First-principles data

K4O8P2Pd (space group No. 12) was studied in r²SCAN shifted to the HSE06 gap, where its direct absorption onset at α = 1 μm⁻¹ equals 5.11 eV, its calculated absorption onset relative to the band gap equals 1.07 eV, its direct absorption onset at α = 10 μm⁻¹ equals 5.59 eV, its α at 589 nm (direct transitions only) equals 0.00 per μm and its ideal PCE at 0.5 μm absorber thickness (direct transitions only) equals 0.0 %.
Within r²SCAN+rVV10 shifted to the HSE06 gap, Br6CaCsEr (space group No. 149) (remark: 4f levels left out) is found to have a direct absorption onset at α = 1 μm⁻¹ of 6.09 eV, a calculated absorption onset relative to the band gap of 0.05 eV, a direct absorption onset at α = 10 μm⁻¹ of 6.18 eV, an α at 589 nm (direct transitions only) of 0.00 per μm and an ideal PCE at 0.5 μm absorber thickness (direct transitions only) of 0.0 %.
Ge2O5Sr (space group No. 2) was studied in r²SCAN shifted to the HSE06 gap, where its direct absorption onset at α = 1 μm⁻¹ equals 4.80 eV, its calculated absorption onset relative to the band gap equals 0.46 eV, its direct absorption onset at α = 10 μm⁻¹ equals 5.65 eV, its α at 589 nm (direct transitions only) equals 0.00 per μm and its ideal PCE at 0.5 μm absorber thickness (direct transitions only) equals 0.0 %.
Within r²SCAN shifted to the HSE06 gap, LiBaF4 (space group P-1) is found to have a direct absorption onset at α = 1 μm⁻¹ of 3.32 eV, a calculated absorption onset relative to the band gap of 0.09 eV, a direct absorption onset at α = 10 μm⁻¹ of 3.47 eV, an α at 589 nm (direct transitions only) of 0.00 per μm and an ideal PCE at 0.5 μm absorber thickness (direct transitions only) of 2.1 %.
YHBrCl (space group P-6m2) was studied in r²SCAN+rVV10 shifted to the HSE06 gap, where its direct absorption onset at α = 1 μm⁻¹ equals 4.92 eV, its calculated absorption onset relative to the band gap equals 0.03 eV, its direct absorption onset at α = 10 μm⁻¹ equals 5.03 eV, its α at 589 nm (direct transitions only) equals 0.00 per μm and its ideal PCE at 0.5 μm absorber thickness (direct transitions only) equals 0.0 %.
C20H20N6O8Zn (space group No. 2) was studied in r²SCAN+rVV10 shifted to the HSE06 gap, where its direct absorption onset at α = 1 μm⁻¹ equals 3.89 eV, its calculated absorption onset relative to the band gap equals 0.04 eV, its direct absorption onset at α = 10 μm⁻¹ equals 4.05 eV, its α at 589 nm (direct transitions only) equals 0.00 per μm and its ideal PCE at 0.5 μm absorber thickness (direct transitions only) equals 0.1 %.
NaS4SiY (space group No. 4) was studied in r²SCAN shifted to the HSE06 gap, where its direct absorption onset at α = 1 μm⁻¹ equals 4.06 eV, its calculated absorption onset relative to the band gap equals 0.30 eV, its direct absorption onset at α = 10 μm⁻¹ equals 4.47 eV, its α at 589 nm (direct transitions only) equals 0.00 per μm and its ideal PCE at 0.5 μm absorber thickness (direct transitions only) equals 0.1 %.
Within r²SCAN+U+rVV10 shifted to the HSE06 gap, Br5MnTl3 (space group No. 140) is found to have a direct absorption onset at α = 1 μm⁻¹ of 3.59 eV, a calculated absorption onset relative to the band gap of 0.03 eV, a direct absorption onset at α = 10 μm⁻¹ of 4.14 eV, an α at 589 nm (direct transitions only) of 0.00 per μm and an ideal PCE at 0.5 μm absorber thickness (direct transitions only) of 0.8 %.
Li2MnO8RaV2 (space group No. 147) was studied in r²SCAN+U shifted to the HSE06 gap, where its direct absorption onset at α = 1 μm⁻¹ equals 3.82 eV, its calculated absorption onset relative to the band gap equals 0.00 eV, its direct absorption onset at α = 10 μm⁻¹ equals 3.93 eV, its α at 589 nm (direct transitions only) equals 0.00 per μm and its ideal PCE at 0.5 μm absorber thickness (direct transitions only) equals 0.2 %.
Within r²SCAN+rVV10 shifted to the HSE06 gap, C16H14BaO8 (space group No. 15) is found to have a direct absorption onset at α = 1 μm⁻¹ of 4.22 eV, a calculated absorption onset relative to the band gap of 0.03 eV, a direct absorption onset at α = 10 μm⁻¹ of 4.39 eV, an α at 589 nm (direct transitions only) of 0.00 per μm and an ideal PCE at 0.5 μm absorber thickness (direct transitions only) of 0.0 %.
Within r²SCAN+rVV10 shifted to the HSE06 gap, C8H5BrCl3N3 (space group No. 11) is found to have a direct absorption onset at α = 1 μm⁻¹ of 3.25 eV, a calculated absorption onset relative to the band gap of 0.08 eV, a direct absorption onset at α = 10 μm⁻¹ of 3.33 eV, an α at 589 nm (direct transitions only) of 0.00 per μm and an ideal PCE at 0.5 μm absorber thickness (direct transitions only) of 2.1 %.
Within r²SCAN+rVV10 shifted to the HSE06 gap, C12H18MoN6O3 (space group No. 148) is found to have a direct absorption onset at α = 1 μm⁻¹ of 4.95 eV, a calculated absorption onset relative to the band gap of 0.04 eV, a direct absorption onset at α = 10 μm⁻¹ of 5.38 eV, an α at 589 nm (direct transitions only) of 0.00 per μm and an ideal PCE at 0.5 μm absorber thickness (direct transitions only) of 0.0 %.
SI2O6 (space group C2/c) was studied in r²SCAN+rVV10 shifted to the HSE06 gap, where its direct absorption onset at α = 1 μm⁻¹ equals 3.24 eV, its calculated absorption onset relative to the band gap equals 0.16 eV, its direct absorption onset at α = 10 μm⁻¹ equals 3.59 eV, its α at 589 nm (direct transitions only) equals 0.00 per μm and its ideal PCE at 0.5 μm absorber thickness (direct transitions only) equals 2.3 %.
Within r²SCAN shifted to the HSE06 gap, CoIMgO6 (space group No. 149) is found to have a direct absorption onset at α = 1 μm⁻¹ of 4.60 eV, a calculated absorption onset relative to the band gap of 0.73 eV, a direct absorption onset at α = 10 μm⁻¹ of 4.77 eV, an α at 589 nm (direct transitions only) of 0.00 per μm and an ideal PCE at 0.5 μm absorber thickness (direct transitions only) of 0.0 %.
Within r²SCAN+U+rVV10 shifted to the HSE06 gap, FeTe3O7Cl (space group P21/c) is found to have a direct absorption onset at α = 1 μm⁻¹ of 3.40 eV, a calculated absorption onset relative to the band gap of 0.04 eV, a direct absorption onset at α = 10 μm⁻¹ of 3.92 eV, an α at 589 nm (direct transitions only) of 0.00 per μm and an ideal PCE at 0.5 μm absorber thickness (direct transitions only) of 1.7 %.
Cl16Ga4Hg11P4 (space group No. 12) was studied in r²SCAN+rVV10 shifted to the HSE06 gap, where its direct absorption onset at α = 1 μm⁻¹ equals 3.01 eV, its calculated absorption onset relative to the band gap equals 0.30 eV, its direct absorption onset at α = 10 μm⁻¹ equals 3.17 eV, its α at 589 nm (direct transitions only) equals 0.00 per μm and its ideal PCE at 0.5 μm absorber thickness (direct transitions only) equals 3.9 %.
ordered BaSe0.5S0.5 (space group No. 141) was studied in r²SCAN+rVV10 shifted to the HSE06 gap, where its direct absorption onset at α = 1 μm⁻¹ equals 3.06 eV, its calculated absorption onset relative to the band gap equals 0.13 eV, its direct absorption onset at α = 10 μm⁻¹ equals 3.38 eV, its α at 589 nm (direct transitions only) equals 0.00 per μm and its ideal PCE at 0.5 μm absorber thickness (direct transitions only) equals 4.1 %.
Within r²SCAN+rVV10 shifted to the HSE06 gap, C12H12Br2CdN2O2 (space group No. 2) is found to have a direct absorption onset at α = 1 μm⁻¹ of 3.72 eV, a calculated absorption onset relative to the band gap of 0.25 eV, a direct absorption onset at α = 10 μm⁻¹ of 3.85 eV, an α at 589 nm (direct transitions only) of 0.00 per μm and an ideal PCE at 0.5 μm absorber thickness (direct transitions only) of 0.5 %.
Within r²SCAN shifted to the HSE06 gap, Bi2MgO4 (space group No. 135) is found to have a direct absorption onset at α = 1 μm⁻¹ of 3.71 eV, a calculated absorption onset relative to the band gap of 0.31 eV, a direct absorption onset at α = 10 μm⁻¹ of 3.91 eV, an α at 589 nm (direct transitions only) of 0.00 per μm and an ideal PCE at 0.5 μm absorber thickness (direct transitions only) of 0.6 %.
BBr3 (space group No. 176) was studied in r²SCAN+rVV10 shifted to the HSE06 gap, where its direct absorption onset at α = 1 μm⁻¹ equals 5.18 eV, its calculated absorption onset relative to the band gap equals 0.37 eV, its direct absorption onset at α = 10 μm⁻¹ equals 5.24 eV, its α at 589 nm (direct transitions only) equals 0.00 per μm and its ideal PCE at 0.5 μm absorber thickness (direct transitions only) equals 0.0 %.
Within r²SCAN+rVV10 shifted to the HSE06 gap, K3ScSe6Y2 (space group No. 12) is found to have a direct absorption onset at α = 1 μm⁻¹ of 3.38 eV, a calculated absorption onset relative to the band gap of 0.78 eV, a direct absorption onset at α = 10 μm⁻¹ of 3.50 eV, an α at 589 nm (direct transitions only) of 0.00 per μm and an ideal PCE at 0.5 μm absorber thickness (direct transitions only) of 1.4 %.
Ag2Br6CeCs (space group No. 146) was studied in r²SCAN+U shifted to the HSE06 gap, where its direct absorption onset at α = 1 μm⁻¹ equals 3.35 eV, its calculated absorption onset relative to the band gap equals 0.18 eV, its direct absorption onset at α = 10 μm⁻¹ equals 4.87 eV, its α at 589 nm (direct transitions only) equals 0.00 per μm and its ideal PCE at 0.5 μm absorber thickness (direct transitions only) equals 1.2 %.
I3S24Sb (space group No. 160) was studied in r²SCAN+rVV10 shifted to the HSE06 gap, where its direct absorption onset at α = 1 μm⁻¹ equals 3.29 eV, its calculated absorption onset relative to the band gap equals 0.08 eV, its direct absorption onset at α = 10 μm⁻¹ equals 3.74 eV, its α at 589 nm (direct transitions only) equals 0.00 per μm and its ideal PCE at 0.5 μm absorber thickness (direct transitions only) equals 1.9 %.
Within r²SCAN shifted to the HSE06 gap, O23Rb6Si10 (space group No. 38) is found to have a direct absorption onset at α = 1 μm⁻¹ of 6.51 eV, a calculated absorption onset relative to the band gap of 0.34 eV, a direct absorption onset at α = 10 μm⁻¹ of 8.30 eV, an α at 589 nm (direct transitions only) of 0.00 per μm and an ideal PCE at 0.5 μm absorber thickness (direct transitions only) of 0.0 %.
AlBa2LaS5 (space group No. 36) was studied in r²SCAN+rVV10 shifted to the HSE06 gap, where its direct absorption onset at α = 1 μm⁻¹ equals 3.30 eV, its calculated absorption onset relative to the band gap equals 0.33 eV, its direct absorption onset at α = 10 μm⁻¹ equals 4.35 eV, its α at 589 nm (direct transitions only) equals 0.00 per μm and its ideal PCE at 0.5 μm absorber thickness (direct transitions only) equals 2.1 %.
Hf(O2)(SO4) (space group Pnma) was studied in r²SCAN shifted to the HSE06 gap, where its direct absorption onset at α = 1 μm⁻¹ equals 6.28 eV, its calculated absorption onset relative to the band gap equals 1.34 eV, its direct absorption onset at α = 10 μm⁻¹ equals 7.36 eV, its α at 589 nm (direct transitions only) equals 0.00 per μm and its ideal PCE at 0.5 μm absorber thickness (direct transitions only) equals 0.0 %.
CdCl5MnRb (space group No. 15) was studied in r²SCAN+U+rVV10 shifted to the HSE06 gap, where its direct absorption onset at α = 1 μm⁻¹ equals 4.75 eV, its calculated absorption onset relative to the band gap equals 0.23 eV, its direct absorption onset at α = 10 μm⁻¹ equals 5.41 eV, its α at 589 nm (direct transitions only) equals 0.00 per μm and its ideal PCE at 0.5 μm absorber thickness (direct transitions only) equals 0.0 %.
ordered Rb0.5K0.5AlCl4 (space group No. 148) was studied in r²SCAN+rVV10 shifted to the HSE06 gap, where its direct absorption onset at α = 1 μm⁻¹ equals 7.14 eV, its calculated absorption onset relative to the band gap equals 0.21 eV, its direct absorption onset at α = 10 μm⁻¹ equals 7.85 eV, its α at 589 nm (direct transitions only) equals 0.00 per μm and its ideal PCE at 0.5 μm absorber thickness (direct transitions only) equals 0.0 %.
CHN5O2 (space group No. 4) was studied in r²SCAN+rVV10 shifted to the HSE06 gap, where its direct absorption onset at α = 1 μm⁻¹ equals 5.00 eV, its calculated absorption onset relative to the band gap equals 0.14 eV, its direct absorption onset at α = 10 μm⁻¹ equals 5.10 eV, its α at 589 nm (direct transitions only) equals 0.00 per μm and its ideal PCE at 0.5 μm absorber thickness (direct transitions only) equals 0.0 %.
SrPb(CN2)Cl2 (space group Cm) was studied in r²SCAN shifted to the HSE06 gap, where its direct absorption onset at α = 1 μm⁻¹ equals 4.12 eV, its calculated absorption onset relative to the band gap equals 0.10 eV, its direct absorption onset at α = 10 μm⁻¹ equals 4.79 eV, its α at 589 nm (direct transitions only) equals 0.00 per μm and its ideal PCE at 0.5 μm absorber thickness (direct transitions only) equals 0.0 %.
KPb2CeBr8 (space group P2/m) was studied in r²SCAN+U shifted to the HSE06 gap, where its direct absorption onset at α = 1 μm⁻¹ equals 4.88 eV, its calculated absorption onset relative to the band gap equals 0.96 eV, its direct absorption onset at α = 10 μm⁻¹ equals 5.72 eV, its α at 589 nm (direct transitions only) equals 0.00 per μm and its ideal PCE at 0.5 μm absorber thickness (direct transitions only) equals 0.0 %.
cobalt ludwigite (BCo3O5) was studied in r²SCAN+U shifted to the HSE06 gap, where its direct absorption onset at α = 1 μm⁻¹ equals 3.17 eV, its calculated absorption onset relative to the band gap equals 0.37 eV, its direct absorption onset at α = 10 μm⁻¹ equals 3.44 eV, its α at 589 nm (direct transitions only) equals 0.00 per μm and its ideal PCE at 0.5 μm absorber thickness (direct transitions only) equals 2.8 %.